HISS run on Ge_Ga defect near the interface between amorphous Al2O3 and the amorphous InGa3Zn2O8 beneath it, 0.6 Å into the amorphous InGa3Zn2O8 from interface 1, at a site bonded to 4 O (remark: one site in one model; one charge is only metastable; the glass itself may hold the carrier; the same calculation in HSE06 missed its lab check) finished: transition level above valence band of amorphous InGa3Zn2O8 (+1/-1) = 4.16 eV